Calculated properties

tetragonal Y2Ag3AuAl4 (P-4m2, no. 115) by DFT-r2SCAN -> imaginary part of the dielectric constant due to interband transitions at 0.5 eV 54, imaginary part of the dielectric constant due to interband transitions at 0.75 eV 36, imaginary part of the dielectric constant due to interband transitions at 1 eV 26, imaginary part of the dielectric constant due to interband transitions at 1.25 eV 20, imaginary part of the dielectric constant due to interband transitions at 1.5 eV 17, imaginary part of the dielectric constant due to interband transitions at 2 eV 7.3
cubic YNiRhIn (F-43m, no. 216) by DFT-r2SCAN -> imaginary part of the dielectric constant due to interband transitions at 0.5 eV 46, imaginary part of the dielectric constant due to interband transitions at 0.75 eV 35, imaginary part of the dielectric constant due to interband transitions at 1 eV 33, imaginary part of the dielectric constant due to interband transitions at 1.25 eV 21, imaginary part of the dielectric constant due to interband transitions at 1.5 eV 14, imaginary part of the dielectric constant due to interband transitions at 2 eV 14
tetragonal MgZnAl2 (I4/mmm, no. 139) by DFT-r2SCAN -> imaginary part of the dielectric constant due to interband transitions at 3 eV 7.1, imaginary part of the dielectric constant due to interband transitions at 5 eV 1.2
tetragonal CrCuGa2 (P4/mmm, no. 123) by DFT-r2SCAN -> imaginary part of the dielectric constant due to interband transitions at 0.5 eV 20, imaginary part of the dielectric constant due to interband transitions at 0.75 eV 24, imaginary part of the dielectric constant due to interband transitions at 1 eV 23, imaginary part of the dielectric constant due to interband transitions at 1.25 eV 32, imaginary part of the dielectric constant due to interband transitions at 1.5 eV 23, imaginary part of the dielectric constant due to interband transitions at 2 eV 28
monoclinic Pt2Cu5Au2 (C2/m, no. 12) by DFT-r2SCAN -> imaginary part of the dielectric constant due to interband transitions at 0.5 eV 79, imaginary part of the dielectric constant due to interband transitions at 0.75 eV 44, imaginary part of the dielectric constant due to interband transitions at 1 eV 28, imaginary part of the dielectric constant due to interband transitions at 1.25 eV 24, imaginary part of the dielectric constant due to interband transitions at 1.5 eV 21, imaginary part of the dielectric constant due to interband transitions at 2 eV 16
Y4Ni3C5 (C2/m) by DFT-r2SCAN -> imaginary part of the dielectric constant due to interband transitions at 0.5 eV 39, imaginary part of the dielectric constant due to interband transitions at 0.75 eV 41, imaginary part of the dielectric constant due to interband transitions at 1 eV 25, imaginary part of the dielectric constant due to interband transitions at 1.25 eV 18, imaginary part of the dielectric constant due to interband transitions at 1.5 eV 17, imaginary part of the dielectric constant due to interband transitions at 2 eV 9.7
La3Ga4Si4 (C2/m) by DFT-r2SCAN -> imaginary part of the dielectric constant due to interband transitions at 0.5 eV 77, imaginary part of the dielectric constant due to interband transitions at 0.75 eV 47, imaginary part of the dielectric constant due to interband transitions at 1 eV 33, imaginary part of the dielectric constant due to interband transitions at 1.25 eV 28, imaginary part of the dielectric constant due to interband transitions at 1.5 eV 25, imaginary part of the dielectric constant due to interband transitions at 2 eV 19
tetragonal Ti3Fe2Ag (P4/mmm, no. 123) by DFT-r2SCAN -> imaginary part of the dielectric constant due to interband transitions at 0.5 eV 79, imaginary part of the dielectric constant due to interband transitions at 0.75 eV 53, imaginary part of the dielectric constant due to interband transitions at 1 eV 33, imaginary part of the dielectric constant due to interband transitions at 1.25 eV 24, imaginary part of the dielectric constant due to interband transitions at 1.5 eV 23, imaginary part of the dielectric constant due to interband transitions at 2 eV 19
Nb4Zn2C (Fd-3m) by DFT-r2SCAN -> imaginary part of the dielectric constant due to interband transitions at 0.5 eV 78, imaginary part of the dielectric constant due to interband transitions at 0.75 eV 41, imaginary part of the dielectric constant due to interband transitions at 1 eV 43, imaginary part of the dielectric constant due to interband transitions at 1.25 eV 37, imaginary part of the dielectric constant due to interband transitions at 1.5 eV 31, imaginary part of the dielectric constant due to interband transitions at 2 eV 26
tetragonal ZrCo2Zn (P4/mmm, no. 123) by DFT-r2SCAN -> imaginary part of the dielectric constant due to interband transitions at 3 eV 20, imaginary part of the dielectric constant due to interband transitions at 5 eV 9.8
monoclinic Mg4Pd2Sn3 (C2/m, no. 12) by DFT-r2SCAN -> imaginary part of the dielectric constant due to interband transitions at 0.5 eV 81, imaginary part of the dielectric constant due to interband transitions at 0.75 eV 50, imaginary part of the dielectric constant due to interband transitions at 1 eV 42, imaginary part of the dielectric constant due to interband transitions at 1.25 eV 27, imaginary part of the dielectric constant due to interband transitions at 1.5 eV 21, imaginary part of the dielectric constant due to interband transitions at 2 eV 17
tetragonal TbAg2Si2 (I4/mmm, no. 139) by DFT-r2SCAN -> imaginary part of the dielectric constant due to interband transitions at 0.5 eV 19, imaginary part of the dielectric constant due to interband transitions at 0.75 eV 37, imaginary part of the dielectric constant due to interband transitions at 1 eV 32, imaginary part of the dielectric constant due to interband transitions at 1.25 eV 20, imaginary part of the dielectric constant due to interband transitions at 1.5 eV 16, imaginary part of the dielectric constant due to interband transitions at 2 eV 15